First-principles data

Crystal; Symmetry; System; Functional; Remark; Result
Mo2O3; R-3c; (11-20) surface, 9.3 Å film; PBEsol; -; mean density of states in a window of roughly ±0.2 eV centred on EF 0.274 states/eV per atom
Hf10Ga6C; #162; neutral native Ga interstitial (Ga_i), 34-atom simulation cell, with respect to the elemental phases; HSE06; doubtful: it includes the strain energy of another functional's geometry; defect formation energy 1.01 eV
NbW2S5Te; -; neutral W vacancy (V_W) (next to 4 S and 2 Te) in a sheet, calculated in a cell of 27 atoms; r2SCAN; doubtful; work function φ 5.26 eV
Sb10Se3; R-3m; neutral Sb vacancy (site 2 of 5), 52-atom cell, Sb-rich; PET-OMat-S (machine-learned potential); doubtful: it includes the strain energy of another functional's geometry; defect formation energy 0.96 eV
Na3CrO4; #121; -; HSE06; -; calculated VBM–CBM gap 2.27 eV
CoAu8(100) slab; #139; 8.7 Å thick; PET-OMat-S (machine-learned potential); not the ground state; surface energy σ 0.92 J/m2
MgZnSi2Sb2As2; C2; -; LDA; -; V/N 25.1 Å³/atom
fluorite-type purple plague; -; Hf substitutional on Au (Hf_Au), 6.25% Hf doping; PBEsol; doubtful: the k-mesh, or the interpolation on it, may be too coarse; mean density of states in a window of roughly ±0.4 eV centred on EF 0.312 states/eV per atom
Ga2TaSbO8; Cmmm; neutral Ga vacancy, 24-atom cell; GW (G0W0@r²SCAN); doubtful; calculated widest gap in the density of states around EF 1.396 eV
ScGeO(100) slab; #129; 3.7 Å thick; vdW-DF-C09; doubtful: it includes the strain energy of another functional's geometry; surface energy σ 1.14 J/m2
Cr2Ag2SbS6; C2/m; V substituting for Cr, 1 in 6; PBEsol; -; "cell spin magnetic moment 14 μ_B; maximum local spin moment 2.523 μ_B"
KNi2Sb2P2(100) slab; #71; 12.6 Å thick; r2SCAN; -; mean density of states in a window of roughly ±0.2 eV centred on EF 0.507 states/eV per atom
InAl3P3Sb(11-20) slab; #160; 8.1 Å thick; HSE06; -; calculated minimum direct band gap 1.932 eV
La5Ag3; P4/mmm; (110) surface, 13.3 Å film; HSEsol; -; calculated VBM–CBM gap 0.00 eV
La2Rh4GaSn3; #115; neutral Ga-on-La antisite defect (Ga_La), 30-atom simulation cell, with respect to the elemental phases; r2SCAN; -; defect formation energy 2.73 eV
GeSiO4; Pc; (010) surface, 7.1 Å film; r2SCAN; -; IP 8.25 eV
Mn2NiO8; #147; -; LDA+U; -; net magnetization 0.18 Bohr magnetons per atom
Sc4SbBi3; #13; -; r2SCAN; -; shortest interatomic distance d_min 2.957 Å
NbW3S6Te2; #8; neutral S vacancy (V_S) (site 4 of 6), 24-atom simulation cell, with respect to the elemental phases; r2SCAN; doubtful: it includes the strain energy of another functional's geometry; defect formation energy 3.72 eV
MgPtPdAl(110) slab; #216; 4.4 Å thick; r2SCAN; -; calculated VBM–CBM gap 0.00 eV
Zr2AuAl2; #127; Pd substitutional on Au (Pd_Au), 1 out of 8; SevenNet-0 (machine-learned potential); -; energy of substitution -0.21 eV
Ta2Nb6AsP7; Pm; neutral Ta-on-Nb antisite (site 2 of 6), 32-atom cell, from the pure elements; LDA; doubtful: it includes the strain energy of another functional's geometry; defect formation energy 0.17 eV
Mg4In5Ga; -; slab cut parallel to the (001) plane, ca. 14 Å thick, in the ordered crystal's own setting, outermost In sites occupied by Hg; PBEsol; doubtful; mean density of states in a window of roughly ±0.2 eV centred on EF 0.421 states/eV per atom
Cs2SnHgBr6(11-20) slab; #148; 12.0 Å thick; LDA; -; IP 5.94 eV